Task: estimate the r2SCAN result for the (010) LiCdInSe$_3$ surface (Cm, monoclinic) (film thickness 8.4 Å).
Answer: EA 3.97 eV

Q: What does r2SCAN give for a neutral tin antisite on the strontium site in Sr$_3$Ir$_4$Sn$_4$ (I$\bar{4}$2m, tetragonal) (periodic cell with 33 atoms)?
A: The D(E) averaged from about 0.4 eV below to about 0.4 eV above E$_F$ is 0.460 states/eV per atom.